## CaTi4O9 (space group P4/n)
DFT-r2SCAN results
r2SCAN Boltzmann-transport lattice thermal conductivity κl along the best-conducting direction at 300 K: 6.16 W/mK

## tetragonal ordered Mg0.5Cd0.5Se (space group P-4m2)
DFT-r2SCAN results
r2SCAN Boltzmann-transport lattice thermal conductivity κl along the best-conducting direction at 300 K: 8.04 W/mK

## BiInS3 (space group Pnma), temperature: 300
r²SCAN+rVV10 results
r2SCAN Boltzmann-transport lattice thermal conductivity κl along the best-conducting direction at 300 K: 2.50 W/mK
r2SCAN-BTE orientationally averaged lattice thermal conductivity at 300 K in the isotopically pure limit: 1.53 W/mK
4-phonon to total scattering rate ratio for heat-carrying modes (phonon BTE, r2SCAN, 300 K): 7.4 %
phonon mean free path at 50% cumulative lattice thermal conductivity at 300 K (BTE, r2SCAN): 19.7 nm
aa component of the lattice thermal conductivity tensor at 300 K (BTE with r2SCAN force constants): 1.15 W/mK
b-axis lattice thermal conductivity at 300 K from the Boltzmann transport equation with r2SCAN: 2.50 W/mK

## tetragonal LiNdCl4 (space group I41/a)
r²SCAN+rVV10 results
r2SCAN Boltzmann-transport lattice thermal conductivity κl along the best-conducting direction at 300 K: 1.88 W/mK

## monoclinic MgSnAsP (space group Cc), temperature: 300
DFT-r2SCAN results
r2SCAN Boltzmann-transport lattice thermal conductivity κl along the best-conducting direction at 300 K: 16.14 W/mK
r2SCAN-BTE orientationally averaged lattice thermal conductivity at 300 K in the isotopically pure limit: 14.50 W/mK
4-phonon to total scattering rate ratio for heat-carrying modes (phonon BTE, r2SCAN, 300 K): 8.6 %
phonon mean free path at 50% cumulative lattice thermal conductivity at 300 K (BTE, r2SCAN): 221.5 nm
aa component of the lattice thermal conductivity tensor at 300 K (BTE with r2SCAN force constants): 13.00 W/mK
b-axis lattice thermal conductivity at 300 K from the Boltzmann transport equation with r2SCAN: 13.05 W/mK

## K2MnCr2S6 (space group Cm), temperature: 300
DFT-r2SCAN results
remark: without scattering by spins
r2SCAN Boltzmann-transport lattice thermal conductivity κl along the best-conducting direction at 300 K: 6.02 W/mK
r2SCAN-BTE orientationally averaged lattice thermal conductivity at 300 K in the isotopically pure limit: 4.59 W/mK
aa component of the lattice thermal conductivity tensor at 300 K (BTE with r2SCAN force constants): 6.02 W/mK
b-axis lattice thermal conductivity at 300 K from the Boltzmann transport equation with r2SCAN: 5.80 W/mK
κL along c at 300 K (r2SCAN-BTE): 2.09 W/mK

## Ca5NbN5 (space group Pbcm)
DFT-r2SCAN results
r2SCAN Boltzmann-transport lattice thermal conductivity κl along the best-conducting direction at 300 K: 5.24 W/mK

## orthorhombic Y3AlS6 (space group Cmc21)
DFT-r2SCAN results
r2SCAN Boltzmann-transport lattice thermal conductivity κl along the best-conducting direction at 300 K: 3.92 W/mK

## orthorhombic InGa2N3 (space group Cmc21)
DFT-r2SCAN results
r2SCAN Boltzmann-transport lattice thermal conductivity κl along the best-conducting direction at 300 K: 68.96 W/mK

## tetragonal ordered HgSn0.5Ge0.5P2 (space group I-4)
DFT-r2SCAN results
r2SCAN Boltzmann-transport lattice thermal conductivity κl along the best-conducting direction at 300 K: 2.00 W/mK

## rhombohedral AlGeP (space group R3m)
DFT-r2SCAN results
r2SCAN Boltzmann-transport lattice thermal conductivity κl along the best-conducting direction at 300 K: 54.81 W/mK

## tetragonal ZrGe2O6 (space group P42/mnm), temperature: 300
r²SCAN+rVV10 results
r2SCAN Boltzmann-transport lattice thermal conductivity κl along the best-conducting direction at 300 K: 11.06 W/mK
r2SCAN-BTE orientationally averaged lattice thermal conductivity at 300 K in the isotopically pure limit: 9.98 W/mK
4-phonon to total scattering rate ratio for heat-carrying modes (phonon BTE, r2SCAN, 300 K): 5.0 %
phonon mean free path at 50% cumulative lattice thermal conductivity at 300 K (BTE, r2SCAN): 14.2 nm
aa component of the lattice thermal conductivity tensor at 300 K (BTE with r2SCAN force constants): 9.10 W/mK
b-axis lattice thermal conductivity at 300 K from the Boltzmann transport equation with r2SCAN: 9.10 W/mK

## monoclinic arsenic selenide
r²SCAN+rVV10 results
r2SCAN Boltzmann-transport lattice thermal conductivity κl along the best-conducting direction at 300 K: 3.29 W/mK

## tetragonal MgAl2GeN4 (space group I-42m)
DFT-r2SCAN results
r2SCAN Boltzmann-transport lattice thermal conductivity κl along the best-conducting direction at 300 K: 93.58 W/mK

## monoclinic PbDy2Te4 (space group P2/m)
DFT-r2SCAN results
r2SCAN Boltzmann-transport lattice thermal conductivity κl along the best-conducting direction at 300 K: 1.36 W/mK

## orthorhombic ordered Mg0.5Cd0.5O (space group Pna21), temperature: 300
DFT-r2SCAN results
r2SCAN Boltzmann-transport lattice thermal conductivity κl along the best-conducting direction at 300 K: 12.00 W/mK
r2SCAN-BTE orientationally averaged lattice thermal conductivity at 300 K in the isotopically pure limit: 11.77 W/mK
4-phonon to total scattering rate ratio for heat-carrying modes (phonon BTE, r2SCAN, 300 K): 8.6 %
phonon mean free path at 50% cumulative lattice thermal conductivity at 300 K (BTE, r2SCAN): 108.7 nm
aa component of the lattice thermal conductivity tensor at 300 K (BTE with r2SCAN force constants): 10.23 W/mK
b-axis lattice thermal conductivity at 300 K from the Boltzmann transport equation with r2SCAN: 11.52 W/mK

## rhombohedral yttrium oxyfluoride (space group R-3m)
DFT-r2SCAN results
r2SCAN Boltzmann-transport lattice thermal conductivity κl along the best-conducting direction at 300 K: 8.46 W/mK

## CuZn3InS5 (space group C2221), temperature: 300
DFT-r2SCAN results
r2SCAN Boltzmann-transport lattice thermal conductivity κl along the best-conducting direction at 300 K: 13.08 W/mK
r2SCAN-BTE orientationally averaged lattice thermal conductivity at 300 K in the isotopically pure limit: 12.19 W/mK
4-phonon to total scattering rate ratio for heat-carrying modes (phonon BTE, r2SCAN, 300 K): 15.2 %
phonon mean free path at 50% cumulative lattice thermal conductivity at 300 K (BTE, r2SCAN): 250.5 nm
aa component of the lattice thermal conductivity tensor at 300 K (BTE with r2SCAN force constants): 12.17 W/mK
b-axis lattice thermal conductivity at 300 K from the Boltzmann transport equation with r2SCAN: 10.77 W/mK

## orthorhombic ZrSiTe4 (space group Cmc21)
r²SCAN+rVV10 results
r2SCAN Boltzmann-transport lattice thermal conductivity κl along the best-conducting direction at 300 K: 8.66 W/mK

## tetragonal BaHfN2 (space group P4/nmm)
DFT-r2SCAN results
r2SCAN Boltzmann-transport lattice thermal conductivity κl along the best-conducting direction at 300 K: 7.56 W/mK

## tetragonal ZrOS (space group P4/nmm), temperature: 300
r²SCAN+rVV10 results
r2SCAN Boltzmann-transport lattice thermal conductivity κl along the best-conducting direction at 300 K: 20.91 W/mK
r2SCAN-BTE orientationally averaged lattice thermal conductivity at 300 K in the isotopically pure limit: 18.39 W/mK
4-phonon to total scattering rate ratio for heat-carrying modes (phonon BTE, r2SCAN, 300 K): 3.3 %
phonon mean free path at 50% cumulative lattice thermal conductivity at 300 K (BTE, r2SCAN): 20.4 nm
aa component of the lattice thermal conductivity tensor at 300 K (BTE with r2SCAN force constants): 20.91 W/mK
b-axis lattice thermal conductivity at 300 K from the Boltzmann transport equation with r2SCAN: 20.91 W/mK

## cubic ordered Hg0.75Zn0.25S (space group P-43m)
r²SCAN+rVV10 results
r2SCAN Boltzmann-transport lattice thermal conductivity κl along the best-conducting direction at 300 K: 0.56 W/mK

## K2NaGaAs2 (space group Ibam)
r²SCAN+rVV10 results
r2SCAN Boltzmann-transport lattice thermal conductivity κl along the best-conducting direction at 300 K: 2.71 W/mK

## tetragonal Ga4SnSb2Te (space group I-42m)
DFT-r2SCAN results
r2SCAN Boltzmann-transport lattice thermal conductivity κl along the best-conducting direction at 300 K: 14.06 W/mK

## alpha-gallium phosphate
DFT-r2SCAN results
r2SCAN Boltzmann-transport lattice thermal conductivity κl along the best-conducting direction at 300 K: 4.55 W/mK

## triclinic ordered Hf0.25Zr0.75O2 (space group P1)
DFT-r2SCAN results
r2SCAN Boltzmann-transport lattice thermal conductivity κl along the best-conducting direction at 300 K: 8.84 W/mK

## chalcopyrite BeGeAs2
DFT-r2SCAN results
r2SCAN Boltzmann-transport lattice thermal conductivity κl along the best-conducting direction at 300 K: 46.46 W/mK

## tetragonal AgCd2AlS4 (space group I-4)
DFT-r2SCAN results
r2SCAN Boltzmann-transport lattice thermal conductivity κl along the best-conducting direction at 300 K: 1.84 W/mK

## monoclinic ordered AgAlTe1.5Se0.5 (space group C2)
r²SCAN+rVV10 results
r2SCAN Boltzmann-transport lattice thermal conductivity κl along the best-conducting direction at 300 K: 1.23 W/mK

## monoclinic W2SbAs3O12 (space group Pm)
DFT-r2SCAN results
r2SCAN Boltzmann-transport lattice thermal conductivity κl along the best-conducting direction at 300 K: 7.18 W/mK

## high-pressure clinoenstatite (magnesium metasilicate) (space group C2/c)
DFT-r2SCAN results
r2SCAN Boltzmann-transport lattice thermal conductivity κl along the best-conducting direction at 300 K: 18.92 W/mK

## chalcopyrite AGSe
DFT-r2SCAN results
r2SCAN Boltzmann-transport lattice thermal conductivity κl along the best-conducting direction at 300 K: 0.85 W/mK
r2SCAN gain in phonon thermal conductivity at 300 K with all elements monoisotopic: 0.83 %